Calculated properties

HSE06 on r2SCAN+rVV10 geometries run on polar Pca2₁ ZrO2 containing In on 6.25% of cation sites together with compensating O-site vacancies on 1.56% of O sites, (111) film at +2% biaxial strain, one quasi-random Zr30In2O63 cell (remark: not checked against measurements) finished: calculated band-gap energy (counting any defect levels) = 5.00 eV
HSE06 on r2SCAN+rVV10 geometries run on polar orthorhombic (Pca21) ZrO2 with Gd on 6.25% of the cation sites and compensating vacancies on 1.56% of the O sites, clamped to the polar phase's (001) plane at -1% biaxial strain, in its own lowest orientation, one quasi-random Zr30Gd2O63 cell (remark: not checked against measurements; 4f levels left out) finished: calculated band-gap energy (counting any defect levels) = 5.09 eV
HSE06 on r2SCAN+rVV10 geometries run on held-flat layered hexagonal Al0.67Sc0.33N with O on the anion sublattice (12.5% of sites) and compensating vacancies on the cation sublattice (4.17% of sites), stress-free, one quasi-random Al30Sc16N42O6 cell (remark: this method missed its lab check) finished: calculated band-gap energy (counting any defect levels) = 3.15 eV
HSE06 on r2SCAN+rVV10 geometries run on van der Waals heterostructure of monolayer ZrSe2 on polar monolayer In2S3 (α-In2Se3 structure), 1×1 on 1×1 cells, the polar layer strained to fit, the polar layer's dipole towards ZrSe2, which lies on its fourfold side (remark: not checked against measurements) finished: calculated band-gap energy = 0.90 eV
DFT (LDA) run on monoclinic HfO2, space group P21/c, doped with aluminum (6.25% of cation sites) and containing 1.56% compensating oxygen vacancies, clamped to the polar phase's (111) plane at -1% biaxial strain, in its own lowest orientation, one quasi-random Hf30Al2O63 cell (remark: not checked against measurements; the monoclinic phase is strongly distorted) finished: calculated band-gap energy (counting any defect levels) = 4.30 eV
DFT-HSE06 run on Ca/W co-doped tetragonal ZrO2 (P42/nmc) with 6.25% Ca and 6.25% W on the cation sites, stress-free, one quasi-random Zr28Ca2W2O64 cell (remark: not checked against measurements; the tetragonal cell is distorted, and is tetragonal only on average) finished: calculated band-gap energy (counting any defect levels) = 4.54 eV
HSE06 on r2SCAN+rVV10 geometries run on α-PbO2-structured TiO2 with 1 Te replacing Ti for every 8 formula units, stress-free, space group P1 (remark: not checked against measurements; the α-PbO2-type cell's phonons weren't tested) finished: calculated band-gap energy = 2.49 eV
DFT-r2SCAN run on tetragonal P42/nmc Hf0.5Zr0.5O2 with La substituting 12.5% of the cation sites and charge-compensating vacancies on 3.12% of the O sites, clamped to the polar phase's (111) plane at +2% biaxial strain, in its own lowest orientation, one quasi-random Hf14Zr14La4O62 cell (remark: not checked against measurements; the tetragonal cell is distorted, and is tetragonal only on average) finished: calculated band-gap energy (counting any defect levels) = 4.37 eV
HSE06 on r2SCAN+rVV10 geometries run on rutile-structured TiO2 with 2 lanthanum substituted for titanium and 1 missing oxygen atom per 8 formula units, lowest arrangement found, (101) film clamped to the lattice of MoO2, space group P1 (remark: not checked against measurements; the rutile cell is probably only metastable; the rutile cell is partly reconstructed; for one orientation of the dopants) finished: calculated band-gap energy = 4.48 eV
DFT-HSE06 run on tetragonal (P42/nmc) Hf0.5Zr0.5O2 with Se on 3.12% of the anion sites, stress-free, one quasi-random Hf16Zr16O62Se2 cell (remark: not checked against measurements; the tetragonal cell is distorted, and is tetragonal only on average) finished: calculated band-gap energy (counting any defect levels) = 3.73 eV
DFT (LDA) run on non-polar orthorhombic HfO2 (space group Pbcn) doped with 12.5 cat.% Bi and charge-balanced by oxygen vacancies on 3.12% of oxygen sites, stress-free, one quasi-random Hf28Bi4O62 cell (remark: not checked against measurements) finished: calculated band-gap energy (counting any defect levels) = 2.82 eV
HSE06 on r2SCAN+rVV10 geometries run on rutile-structured TiO2 with 2 aluminum substituted for titanium and 1 missing oxygen atom per 8 formula units, lowest arrangement found, (110) film clamped to the lattice of IrO2, space group Cm (remark: not checked against measurements) finished: calculated band-gap energy = 3.86 eV
HSE06 on r2SCAN+rVV10 geometries run on Lu-doped zinc-blende AlN (25% of cations replaced), stress-free, one quasi-random Al36Lu12N48 cell (remark: this method missed its lab check) finished: calculated band-gap energy (counting any defect levels) = 4.08 eV
DFT-PBEsol run on tetragonal P42/nmc HfO2 with Ca substituting 6.25% of the cation sites and charge-compensating vacancies on 3.12% of the O sites, clamped to the polar phase's (001) plane at -2% biaxial strain, in its own lowest orientation, one quasi-random Hf30Ca2O62 cell (remark: not checked against measurements; the tetragonal cell is distorted, and is tetragonal only on average) finished: calculated band-gap energy (counting any defect levels) = 4.14 eV
r2SCAN+rVV10 run on GaS/α-In2Se3 heterostructure (monolayer on polar monolayer), 2×2 on √3×√3 cells, rotated by 30°, the polar layer strained to fit, the polar layer's dipole towards GaS, which lies on its fourfold side (remark: not checked against measurements) finished: calculated band-gap energy = 1.10 eV
HSE06 on r2SCAN+rVV10 geometries run on m-phase HfO2 (P21/c) with a titanium content of 3.12% of all cations, stress-free, one quasi-random Hf31TiO64 cell (remark: not checked against measurements) finished: calculated band-gap energy (counting any defect levels) = 4.64 eV